Calculated properties

With DFT-PBEsol, we obtain for HfSe$_4$Ti(110) surface (space group I4$_1$/amd) (9.3 Å film) an ionization potential of 5.96 eV.